Calculated properties

formula; system; theory; remark; result
OH-terminated amorphous SiO2 (4.1 OH nm⁻²); reaction O-H* + CoCp(CO)2 → O-Co(CO)2* + CpH (CoCp(CO)2 = dicarbonyl(cyclopentadienyl)cobalt), supercell area of 1.45 nm²; r2SCAN+rVV10; "this method missed its lab check on barriers; a lower path may exist; one patch of a glass that a learned potential made; other bonds change too; the slab has a lower form"; "barrier height measured from the adsorbed state 2.10 eV; transition-state energy relative to the separated reactants 1.12 eV"
(001)-(2×1) surface of Si, clean away from the reaction site; "reaction SiH3* → SiH2* + H* (decomposition of an adsorbed fragment; the group's H moves to a surface Si atom that is bonded to its site, and its Si atom bonds to a surface Si atom that is bonded to its site) at neighbouring atoms of two dimers in one row (Si-SiH3 and Si-H), surface supercell of 2.36 nm²"; HSE06-D3(BJ)//r2SCAN+rVV10; "r2SCAN+rVV10 missed its lab check on barriers; a state with two lone dangling bonds may have a lower, spin-polarized form"; "energy barrier 0.63 eV; ΔE‡_rev 0.84 eV"
otherwise hydrogen-covered silicon (001)-(2×1) surface; "reaction Si2H6(g) → Si2H5* + H* (dissociative adsorption; Si2H5 goes to the Ge atom and H to the Si atom) at the two atoms of one dimer (bare Si and bare Ge), surface supercell of 2.36 nm²"; ωB97M-V//r2SCAN+rVV10 with a CCSD(T) cluster correction; r2SCAN+rVV10 missed its lab check on barriers; "ΔE‡ (from the adsorbed state) 0.34 eV; transition-state energy relative to the separated reactants -0.20 eV; ΔE‡_rev 2.23 eV; ΔE‡_overall, largest rise from any state to a subsequent one 0.34 eV"